First-principles data

DD-PBE0 on HSE06 geometries gives the (Zr_Hf + Lu_Hf) complex in monoclinic HfO₂ (No. 14) (charge 0, spin 1/2, about C1 symmetry, nucleus: O with 2 Hf at 2.00 to 2.09 Å and 1 Lu at 2.14 Å, 2.86 Å from the atom with the most spin) an isotropic ¹⁷O hyperfine constant A_iso of -4.47 MHz, a ¹⁷O dipolar hyperfine coupling T (A∥ = a_iso + 2T) of -4.69 MHz, a quadrupolar coupling constant χ of oxygen-17 of 1.06 MHz and a Voronoi spin population of the atom of 0.026 electrons.
r2SCAN on HSE06 geometries gives the (La_Zr + La_Zr) complex in monoclinic ZrO₂ (No. 14) (charge -1, spin 1/2, about C1 symmetry, nucleus: O with 3 Zr at 2.05 to 2.18 Å, 2.84 Å from the atom with the most spin) (remark: this charge is never the stable one; in a test radical the isotropic part was over 25% off the all-electron value) an isotropic ¹⁷O hyperfine constant A_iso of -7.42 MHz and a ¹⁷O dipolar hyperfine coupling T (A∥ = a_iso + 2T) of -5.96 MHz.
HSE06 predicts that the (Oᵢ + Y_Al) complex in alpha-Al₂O₃ (charge +2, spin 1, about C1 symmetry, nucleus: O with 3 Al at 1.90 to 2.17 Å, 1 O at 2.08 Å and 1 Y at 2.35 Å, 4.87 Å from the atom with the most spin) has an isotropic ¹⁷O hyperfine constant A_iso of -25.6 MHz, a ¹⁷O dipolar hyperfine coupling T (A∥ = a_iso + 2T) of -47.2 MHz, a quadrupolar coupling constant χ of oxygen-17 of -8.77 MHz, a η_Q of 0.41, a Voronoi spin population of the atom of 0.576 electrons and a local s-channel spin population (PAW-sphere projection) of 0.010 electrons.
r2SCAN on HSE06 geometries gives the (W_Hf + N_O) complex in ordered Hf₀.₅Zr₀.₅O₂ (No. 7) (polar orthorhombic phase, Hf and Zr in alternate (001) planes, charge -1, spin 1, on the O site with 2 Hf and 2 Zr at a mean 2.19 Å, about C1 symmetry, nucleus: O with 1 W at 2.06 Å, 1 Hf at 2.13 Å and 1 Zr at 2.14 Å, 2.06 Å from the atom with the most spin) (remark: in a test radical the isotropic part was over 25% off the all-electron value) an isotropic ¹⁷O hyperfine constant A_iso of -1.31 MHz and a ¹⁷O dipolar hyperfine coupling T (A∥ = a_iso + 2T) of 1.69 MHz.